With DFT (r2SCAN), we obtain for a Si dangling bond (backed by three C) with added SH near the interface of nitrided SiO2 on the polar faces of 4H-SiC (0.7 Å deep on the 4H-SiC side of interface 1, nitrided SiO2/Si-face 4H-SiC(0001)) (remark: one site in one model; its depth differs with its charge; this method missed its lab check) a r(S-H) at charge 0 of 1.343 Å, a S-H stretch harmonic vibrational frequency in the 0 charge state of 2650 cm^-1, an anharmonic S–H stretching frequency, charge state 0 of 2534 cm^-1, a harmonic S–D stretching frequency, charge state 0 of 1903 cm^-1 and an anharmonic S–D stretching-mode wavenumber (q = 0) of 1843 cm^-1.